{"compound": "(0001) surface of β-Si3N4 covered by 6.0 NH2 and 6.0 NH per nm²", "system": "reaction N-H* + AlMe3 → N-AlMe2* + CH4 (first ligand exchange), 1.50 nm² cell", "method": "r2SCAN+rVV10", "zero-point correction to the activation barrier (from the adsorbed state) [eV]": -0.09, "zero-point correction to the transition-state energy (relative to the separated reactants) [eV]": -0.02, "zero-point correction to the adsorption energy before reaction [eV]": 0.07, "zero-point correction to the reaction energy (from the separated reactants to the separated products) [eV]": 0.02}
{"compound": "clean silicon (001) 2×1 surface under an equibiaxial in-plane strain of −3.0%", "system": "reaction Pb (adatom) + Si (top layer) → Pb (top layer) + Si (adatom) (an adatom's exchange into the top layer), 2.22 nm² cell", "method": "r2SCAN+rVV10", "remark": "a structure isn't fully relaxed", "zero-point correction to the activation barrier [eV]": -0.02}
{"compound": "α-cristobalite SiO2(101) with a surface fluorine density of 4.9 nm⁻²", "system": "etch step (*O)2SiF2 + COF2(g) → (*O)SiF3 + *OCOF (COF2 breaking the Si-O back bond; once the site has reacted with 1 HF), 1.63 nm² cell", "method": "r2SCAN+rVV10", "zero-point correction to the activation barrier (from the adsorbed state) [eV]": -0.01, "zero-point correction to the transition-state energy (relative to the separated reactants) [eV]": 0.01, "zero-point correction to the adsorption energy before reaction [eV]": 0.02, "zero-point correction to the reaction energy (from the separated reactants to the product) [eV]": 0.05}
{"compound": "(100) surface of Si0.5Ge0.5 in the 2×1 reconstruction with one H at each end of every dimer", "system": "etch step (*Si)SiH3 + *Ge-H → *Si + *Ge + SiH4(g) (SiH4 leaving, with a neighbour's H; once the site has reacted with 2 H2), at the Si that starts bonded to H at 1.48, H at 1.48, H at 1.49 and Si at 2.35 Å, whose 2.35 Å bond breaks, 1.22 nm² cell", "method": "r2SCAN+rVV10", "remark": "one random arrangement of the alloy", "zero-point correction to the activation barrier [eV]": -0.07}
{"compound": "clean Ge0.875Sn0.125(001)-(2×1) surface, pseudomorphically strained to Ge (−1.9% strain)", "system": "reaction SiH4(g) → SiH3* + H* (dissociative adsorption) at the two atoms of one dimer (bare Ge and bare Ge), 2.56 nm² cell", "method": "r2SCAN+rVV10", "remark": "one random arrangement of the alloy", "zero-point correction to the activation barrier (from the adsorbed state) [eV]": -0.04, "zero-point correction to the transition-state energy (relative to the separated reactants) [eV]": -0.01, "zero-point correction to the adsorption energy before reaction [eV]": 0.03, "zero-point correction to the reaction energy (from the separated reactants to the product) [eV]": 0.04}
{"compound": "clean silicon (001) 2×1 surface under an equibiaxial in-plane strain of −3.0%", "system": "reaction P (second layer) + Si (top layer) → P (top layer) + Si (second layer) (direct exchange between the top two layers; the two bonded atoms swap places directly, with no adatom or vacancy to help), 2.22 nm² cell", "method": "r2SCAN+rVV10", "zero-point correction to the activation barrier [eV]": -0.04, "zero-point correction to the reaction energy [eV]": 0.01}
{"compound": "otherwise bromine-terminated Si(001) 2x1 surface", "system": "reaction Ge2H6(g) → GeH3* + GeH3* (dissociative adsorption) at the two atoms of one dimer (bare Si and bare Si), 2.36 nm² cell", "method": "r2SCAN+rVV10", "zero-point correction to the activation barrier (from the adsorbed state) [eV]": 0.02, "zero-point correction to the transition-state energy (relative to the separated reactants) [eV]": 0.03, "zero-point correction to the adsorption energy before reaction [eV]": 0.01, "zero-point correction to the reaction energy (from the separated reactants to the product) [eV]": 0.07}
{"compound": "TiN(111), with a full layer of NH in the places of the next N", "system": "reaction N-H* + InMe3 → N-InMe2* + CH4 (first ligand exchange), 0.93 nm² cell", "method": "r2SCAN+rVV10", "zero-point correction to the activation barrier (from the adsorbed state) [eV]": -0.12, "zero-point correction to the transition-state energy (relative to the separated reactants) [eV]": -0.12, "zero-point correction to the adsorption energy before reaction [eV]": 0.01, "zero-point correction to the reaction energy (from the separated reactants to the separated products) [eV]": -0.02}
{"compound": "otherwise hydrogen-terminated Ge(001) 2x1 surface", "system": "reaction Cl* + H* → HCl(g) (recombinative desorption) with one atom from each of two neighbouring top atoms that aren't dimerised (GeH-Cl and SnH-H), 2.56 nm² cell", "method": "r2SCAN+rVV10", "zero-point correction to the activation barrier [eV]": -0.07, "zero-point correction to the reaction energy (to the separated products) [eV]": -0.03}
{"compound": "Cl-covered W(110) (3.5 Cl atoms per nm² on the terrace)", "system": "etch step *WCl4 + *Cl → WCl5(g) (the W is an adatom, and takes Cl from the terrace), 1.13 nm² cell", "method": "r2SCAN+rVV10", "zero-point correction to the activation barrier (from the start of the path) [eV]": -0.01}
{"compound": "bare anatase TiO2(101)", "system": "ligand transfer O* + Hhfac → O-H* + hfac*, which hands hfac to a top Ti atom (originally bonded to 5 O), 1.55 nm² cell", "method": "r2SCAN+rVV10", "zero-point correction to the activation barrier (from the adsorbed state) [eV]": -0.11, "zero-point correction to the transition-state energy (relative to the separated reactants) [eV]": -0.13, "zero-point correction to the adsorption energy before reaction [eV]": -0.02, "zero-point correction to the reaction energy (from the separated reactants to the product) [eV]": -0.04}
{"compound": "otherwise clean GaAs(001)-c(4×4)α", "system": "reaction C2H5* → H* + C2H4(g) (β-hydride elimination; the group's β H atom goes to a surface Ga atom that is two bonds from its site) at the two atoms of one dimer (Ga-C2H5 and bare As), the dimer is the middle one of its block, 1.28 nm² cell", "method": "r2SCAN+rVV10", "zero-point correction to the activation barrier [eV]": -0.16, "zero-point correction to the reaction energy (to the separated products) [eV]": -0.19}
{"compound": "otherwise H-passivated 4H-SiC(000-1) surface with bilayer-high steps", "system": "reaction C2H2(g) → C2H2* (addition to dangling bonds; one C atom bonds to the bare site) at a bare Si atom at a step's edge, a neighbouring Si bears H, 2.62 nm² cell", "method": "r2SCAN+rVV10", "zero-point correction to the activation barrier (from the adsorbed state) [eV]": -0.02, "zero-point correction to the transition-state energy (relative to the separated reactants) [eV]": 0.00, "zero-point correction to the adsorption energy before reaction [eV]": 0.02, "zero-point correction to the reaction energy (from the separated reactants to the product) [eV]": 0.07}
{"compound": "In2O3 (bixbyite), (111) surface, no adsorbates", "system": "ligand transfer O* + SOCl2 → O-SOCl* + Cl*, which hands Cl to a top In atom (originally bonded to 5 O), 1.78 nm² cell", "method": "r2SCAN+rVV10", "zero-point correction to the activation barrier (from the adsorbed state) [eV]": -0.03, "zero-point correction to the transition-state energy (relative to the separated reactants) [eV]": 0.00, "zero-point correction to the adsorption energy before reaction [eV]": 0.02}
{"compound": "otherwise clean GaN(11-20)", "system": "reaction H* + H* → H2(g) (recombinative desorption) at two bonded surface atoms (Ga-H and N-H), 1.14 nm² cell", "method": "r2SCAN+rVV10", "zero-point correction to the activation barrier [eV]": -0.14, "zero-point correction to the reaction energy (to the separated products) [eV]": -0.22}
{"compound": "pristine α-MoO3(010)", "system": "etch step ClF3(g) → ClF2 (on 1 O) + F (on 1 Mo) (ClF3 breaking its Cl-F bond), 1.29 nm² cell", "method": "r2SCAN+rVV10", "remark": "the slab may be too thin", "zero-point correction to the activation barrier (from the adsorbed state) [eV]": 0.00, "zero-point correction to the transition-state energy (relative to the separated reactants) [eV]": 0.03, "zero-point correction to the adsorption energy before reaction [eV]": 0.02, "zero-point correction to the reaction energy (from the separated reactants to the product) [eV]": 0.03}